DFT results

Calculations on diethylzinc on a clean copper (110) surface (associative (non-dissociative) adsorption at 0.93 nm⁻²) with r2SCAN+rVV10 yield a shortest bond length between an Zn atom of the adsorbate and an Cu atom of the surface of 2.44 Å, a shortest bond length between an C atom of the adsorbate and an Cu atom of the surface of 2.24 Å, a maximum change in Zn–C bond length upon adsorption of 0.149 Å and a maximum change in C–H bond length upon adsorption of 0.011 Å.